Simulation summary

compound	symmetry	method	ρλ along the worst axis [×10⁻¹⁶ Ω m²]
Zn7Al2	P-31m	r²SCAN	8.80
Li2Pt2Zn3Al	P-4m2	r²SCAN	10.4
LaIrSn	Pnma	r²SCAN	28.8
Pd4CuAl	C2/m	r²SCAN	12.8